First-principles data

compound  space group  case  functional  remark  result
CoTi4Zr  P4/mmm  W replacing Zr, 1 out of 4  HSE06  -  density of states within about 0.4 eV of the Fermi level 0.779 states/eV per atom; spin polarisation near the Fermi level 5.00 %; net spin moment of the cell 2.185 μB; largest spin moment on one atom 1.635 μB
A15 Mo3Al  Pm-3n  -  mBEEF  -  density of states within about 0.4 eV of the Fermi level 0.440 states/eV per atom
AuMgF5  P-1  neutral Mg vacancy, supercell of 28 atoms  PBEsol  doubtful: the moment doesn't fit the electron count, so bands are partly filled on this k-mesh  theoretical widest gap near the Fermi level 1.799 eV; theoretical gap between filled and empty levels 0.000 eV
InZr6Hf  P-6m2  -  PET-MAD-S 1.6 (machine-learned potential)  -  shear modulus (Hill average) 12.34 GPa; Young's modulus (Hill average) 35.33 GPa; elastic constant C11 101.8 GPa; elastic constant C12 98.62 GPa; elastic constant C13 55.17 GPa; elastic constant C33 153.3 GPa
MgTe2  Pnnm  (010) facet, film 7.0 angstroms in thickness  PBEsol  -  electron affinity 4.1 eV
Al3CuPt2  P-4m2  neutral Al vacancy (next to 5 Al, 1 Cu and 4 Pt), 24-site supercell, all Δμ = 0 relative to the elemental phases  PBEsol  -  formation energy 2.7 eV
CuAuCa2P2  P-6m2  neutral P vacancy (next to 3 Cu), 24-site supercell, all Δμ = 0 relative to the elemental phases  rev-vdW-DF2  doubtful: it includes the strain energy of another functional's geometry  formation energy 3.7 eV
ReWSSe3  Pmn2_1  ultrathin sheet, 1L  TM  doubtful: the cells may differ in a second way, such as a distortion that only some of them made, so their differences needn't come from the stated change  work function 4.3 eV
Au2Ir6TaY7  I4/mmm  middle impurity pair  SevenNet-l3i5 (machine-learned potential)  -  interaction energy of the pair (negative for attraction) 0.055 eV
Sc6SiSe5  C2/m  -  r2SCAN  -  formation energy -1.7 eV per atom
MoW2S4Te2  Cm  ultrathin sheet, 1L  HSE06+D3  -  cleavage energy 0.4 J/m²
InAlB2Sb3As  Cm  -  r2SCAN+rVV10  -  formation energy 0.2 eV per atom
marcasite-type NiSe2  -  -  LDA  -  density of states within about 0.2 eV of the Fermi level 0.596 states/eV per atom
ThSiSe  I4/mmm  Ni replacing Si, 1 out of 10  HSE06  doubtful  substitution energy 0.8 eV
HgMg2O3  C2/m  -  r2SCAN+D3(BJ)  doubtful: the cell and its end members may not have kept one structure  energy of mixing from HgO and MgO in the P3221 structure 211.3 meV/atom
Zr8C3N4  C2/m  neutral Zr vacancy (next to 3 C and 3 N), 30-atom cell  r2SCAN+SOC  -  density of states within about 0.4 eV of the Fermi level 0.283 states/eV per atom